DFT-r2SCAN gives Li8OS15Ta8 (space group No. 8) a formation energy of -1.49 eV per atom.

r2SCAN+U predicts that CaO3V (space group No. 15) has a formation energy of -2.94 eV per atom.

r2SCAN+rVV10 predicts that AlInS3 (space group No. 160) has a formation energy of -0.99 eV per atom.

r2SCAN+rVV10 gives NaLu2TaO6 (space group P21) a formation energy of -3.43 eV per atom.

DFT-r2SCAN predicts that GaRh2V (space group No. 225) has a formation energy of -0.58 eV per atom.

DFT-r2SCAN gives CuP3Si2 (space group No. 9) a formation energy of -0.28 eV per atom.

r2SCAN+U gives NiO6Tc2 (space group No. 136) a formation energy of -1.60 eV per atom.

DFT-r2SCAN gives BiF6Tl (space group No. 174) a formation energy of -2.29 eV per atom.

r2SCAN+rVV10 gives Ag2EuTe4Tl (space group No. 99) a formation energy of -0.63 eV per atom.

DFT-r2SCAN gives Ba4MnO5 (space group No. 59) a formation energy of -2.60 eV per atom.

DFT-r2SCAN gives Ba2CdO2S (space group No. 160) a formation energy of -2.15 eV per atom.

Measurements on InSb (cubic, F-43m) find a formation enthalpy of -30.5 kJ/mol, or -0.158 eV/atom (298 K). r2SCAN+rVV10 gives indium monoantimonide (InSb) (space group No. 205) a formation energy of -0.13 eV per atom.